| Formula | Space group | Functional | Aggregate shear-wave velocity V_S [km/s] | Θ_D (elastic) [K] |
|---|---|---|---|---|
| Co₄Pt₄NiRh₅ intermetallic | Pm, #6 | SevenNet-l3i5 (machine-learned potential) | 2.341 | 329.2 |